Relaxed structures from a DFT study of CH2CCH2 adsorbed on Al/Cu-terminated η2-CuAl(001) (axes b < c < a)

They can include metastable forms and reference structures, such as a clean host or a free molecule. Learned potentials proposed many of the starting structures, and made any amorphous part.

A slab (Al60C3Cu55H4), relaxed in rev-vdW-DF2 with the first 80 atoms held:
122
Lattice="11.861 0 0 -5.7262 10.3872 0 0 0 27.5" pbc="T T F"
Al 3.222 1.439 6
Cu 5.719 1.651 6.026
Al -0.295 3.516 6
Cu 2.202 3.728 6.026
Al 8.048 5.594 6
Cu -1.315 5.806 6.026
Al 4.531 7.671 6
Cu 7.028 7.883 6.026
Al 1.013 9.749 6
Cu 3.511 9.961 6.026
Al 8.217 1.863 6.053
Al 4.699 3.94 6.053
Al 1.182 6.018 6.053
Al -2.335 8.095 6.053
Al 6.008 10.173 6.053
Cu 1.074 1.818 7.314
Cu 9.417 3.895 7.314
Cu 5.9 5.973 7.314
Cu 2.382 8.05 7.314
Cu -1.135 10.128 7.314
Cu 10.333 1.429 7.399
Cu 6.815 3.507 7.399
Cu 3.298 5.584 7.399
Cu -0.219 7.662 7.399
Cu -3.737 9.739 7.399
Al 5.745 1.694 8.638
Al 2.228 3.772 8.638
Al -1.29 5.849 8.638
Al 7.054 7.926 8.638
Al 3.536 10.004 8.638
Al 2.954 0.985 8.86
Al -0.563 3.063 8.86
Al 7.78 5.14 8.86
Al 4.263 7.217 8.86
Al 0.745 9.295 8.86
Al 0.163 0.276 9.083
Al 8.507 2.353 9.083
Al 4.989 4.431 9.083
Al 1.472 6.508 9.083
Al -2.046 8.586 9.083
Cu 7.436 0.541 10.321
Cu 3.919 2.618 10.321
Cu 0.401 4.696 10.321
Cu -3.116 6.773 10.321
Cu 5.227 8.851 10.321
Cu 4.834 0.152 10.406
Cu 1.317 2.229 10.406
Cu -2.201 4.307 10.406
Cu 6.143 6.384 10.406
Cu 2.625 8.462 10.406
Al 9.552 0.107 11.668
Cu 0.189 0.319 11.694
Al 2.686 0.531 11.72
Al 6.035 2.185 11.668
Cu 8.532 2.397 11.694
Al -0.832 2.608 11.72
Al 2.517 4.262 11.668
Cu 5.015 4.474 11.694
Al 7.512 4.686 11.72
Al -1 6.34 11.668
Cu 1.497 6.551 11.694
Al 3.995 6.763 11.72
Al -4.518 8.417 11.668
Cu -2.02 8.629 11.694
Al 0.477 8.841 11.72
Cu 7.404 0.486 12.982
Cu 3.886 2.564 12.982
Cu 0.369 4.641 12.982
Cu -3.148 6.718 12.982
Cu 5.195 8.796 12.982
Cu 4.802 0.097 13.067
Cu 1.284 2.175 13.067
Cu -2.233 4.252 13.067
Cu 6.111 6.33 13.067
Cu 2.593 8.407 13.067
Al 0.214 0.362 14.305
Al 8.557 2.44 14.305
Al 5.04 4.517 14.305
Al 1.523 6.595 14.305
Al -1.995 8.672 14.305
Al -1.236 5.919 14.531
Al 7.089 7.986 14.526
Al 3.572 10.085 14.531
Al 5.8 1.705 14.578
Al 2.211 3.825 14.579
Al 2.952 0.982 14.661
Al 7.811 5.191 14.737
Al 4.292 7.269 14.737
Al -0.564 3.131 14.762
Al 0.806 9.327 14.762
Cu 4.138 2.989 15.943
Cu 6.709 3.402 16.024
Cu 3.259 5.44 16.024
Cu 10.263 1.296 16.079
Cu -0.302 7.535 16.079
Cu -3.829 9.581 16.053
Cu 7.665 1.027 16.244
Cu 0.717 5.131 16.245
Cu -2.86 7.205 16.175
Cu 5.483 9.283 16.175
Al 0.623 1.023 17.111
Cu 3.038 1.126 17.106
Al 8.934 3.08 17.102
Al 1.902 7.233 17.102
Al -1.613 9.348 17.111
Cu 7.857 5.272 17.237
Cu 4.342 7.348 17.237
Cu -0.406 3.228 17.269
Al -1.506 5.459 17.299
Al 6.773 7.45 17.259
Cu 0.815 9.512 17.268
Al 3.3 9.626 17.299
Al 5.313 4.978 17.488
Al 5.475 1.52 17.563
Al 2.207 3.451 17.564
C 4.627 3.816 19.019
C 5.402 2.677 19.379
H 6.491 2.835 19.41
C 3.256 3.943 19.38
H 2.869 4.974 19.412
H 5.034 2.031 20.192
H 2.868 3.309 20.192

A slab (Al60C3Cu55H4), relaxed in rev-vdW-DF2 with the first 80 atoms held:
122
Lattice="11.861 0 0 -5.7262 10.3872 0 0 0 27.5" pbc="T T F"
Al 3.222 1.439 6
Cu 5.719 1.651 6.026
Al -0.295 3.516 6
Cu 2.202 3.728 6.026
Al 8.048 5.594 6
Cu -1.315 5.806 6.026
Al 4.531 7.671 6
Cu 7.028 7.883 6.026
Al 1.013 9.749 6
Cu 3.511 9.961 6.026
Al 8.217 1.863 6.053
Al 4.699 3.94 6.053
Al 1.182 6.018 6.053
Al -2.335 8.095 6.053
Al 6.008 10.173 6.053
Cu 1.074 1.818 7.314
Cu 9.417 3.895 7.314
Cu 5.9 5.973 7.314
Cu 2.382 8.05 7.314
Cu -1.135 10.128 7.314
Cu 10.333 1.429 7.399
Cu 6.815 3.507 7.399
Cu 3.298 5.584 7.399
Cu -0.219 7.662 7.399
Cu -3.737 9.739 7.399
Al 5.745 1.694 8.638
Al 2.228 3.772 8.638
Al -1.29 5.849 8.638
Al 7.054 7.926 8.638
Al 3.536 10.004 8.638
Al 2.954 0.985 8.86
Al -0.563 3.063 8.86
Al 7.78 5.14 8.86
Al 4.263 7.217 8.86
Al 0.745 9.295 8.86
Al 0.163 0.276 9.083
Al 8.507 2.353 9.083
Al 4.989 4.431 9.083
Al 1.472 6.508 9.083
Al -2.046 8.586 9.083
Cu 7.436 0.541 10.321
Cu 3.919 2.618 10.321
Cu 0.401 4.696 10.321
Cu -3.116 6.773 10.321
Cu 5.227 8.851 10.321
Cu 4.834 0.152 10.406
Cu 1.317 2.229 10.406
Cu -2.201 4.307 10.406
Cu 6.143 6.384 10.406
Cu 2.625 8.462 10.406
Al 9.552 0.107 11.668
Cu 0.189 0.319 11.694
Al 2.686 0.531 11.72
Al 6.035 2.185 11.668
Cu 8.532 2.397 11.694
Al -0.832 2.608 11.72
Al 2.517 4.262 11.668
Cu 5.015 4.474 11.694
Al 7.512 4.686 11.72
Al -1 6.34 11.668
Cu 1.497 6.551 11.694
Al 3.995 6.763 11.72
Al -4.518 8.417 11.668
Cu -2.02 8.629 11.694
Al 0.477 8.841 11.72
Cu 7.404 0.486 12.982
Cu 3.886 2.564 12.982
Cu 0.369 4.641 12.982
Cu -3.148 6.718 12.982
Cu 5.195 8.796 12.982
Cu 4.802 0.097 13.067
Cu 1.284 2.175 13.067
Cu -2.233 4.252 13.067
Cu 6.111 6.33 13.067
Cu 2.593 8.407 13.067
Al 0.214 0.362 14.305
Al 8.557 2.44 14.305
Al 5.04 4.517 14.305
Al 1.523 6.595 14.305
Al -1.995 8.672 14.305
Al 5.77 1.808 14.47
Al 2.251 3.846 14.518
Al -1.253 5.915 14.541
Al 7.106 7.989 14.522
Al 3.583 10.016 14.566
Al -0.538 3.107 14.741
Al 4.322 7.232 14.737
Al 2.99 1.031 14.753
Al 7.807 5.178 14.76
Al 0.745 9.348 14.803
Cu 7.655 0.909 15.963
Cu 10.216 1.305 16.026
Cu 4.135 3.059 16.133
Cu 6.753 3.329 16.088
Cu 3.203 5.442 16.056
Cu -0.311 7.521 16.1
Cu -3.813 9.591 16.063
Cu 0.637 5.139 16.195
Cu -2.864 7.177 16.19
Cu 5.499 9.275 16.163
Al 1.935 7.304 17.049
Al 0.542 0.958 17.121
Al 5.393 5.113 17.115
Al -1.633 9.293 17.149
Al 5.496 1.345 17.205
Cu -0.516 3.173 17.228
Cu 4.355 7.374 17.242
Cu 3.021 1.138 17.255
Al 1.958 3.372 17.285
Cu 7.85 5.219 17.27
Al -1.598 5.33 17.268
Al 6.82 7.504 17.296
Cu 0.826 9.522 17.372
Al 3.459 9.708 17.5
Al 8.758 2.768 17.558
C 8.331 0.242 19.069
C 8.559 1.68 19.298
H 1.513 8.845 19.612
C 1.544 9.94 19.62
H 9.592 1.825 19.669
H 7.857 2.136 20.019
H 6.566 0.035 20.312
